At the r²SCAN+U+rVV10 level, VCaKBr₆ in C2/c shows an energy above hull of 39 meV/atom and a density of 3.44 g/cm³.